Computed values

crystal  symmetry  case  theory  remark  magnetic moment [Bohr magnetons per atom]
FeTe$_{2}$  P-3m1, #164  -  rev-vdW-DF2  not the ground state  0.4
MnFe2  P-3m1  -3% biaxial strain in the (0001) plane  PBEsol  -  1.6
Cu2SnGeO6  R3  -  PBEsol0  -  0.2
Co$_{5}$Cu  P-3m1, #164  (0001) plane strained biaxially by +0.8%  WC  -  1.4
MoWRu$_{4}$Co$_{2}$  P-6m2, #187  (0001) plane strained biaxially by +1%  revPBE  -  0.4
Ti$_{3}$VO$_{8}$  C2/m, #12  -  WC  -  0.1
CsK$_{3}$Cr$_{2}$F$_{12}$  P-4m2, #115  -  r²SCAN  -  0.2
VNb$_{2}$TaO$_{8}$  P2/m, #10  (100) plane strained biaxially by -1.5%  r²SCAN  -  0.2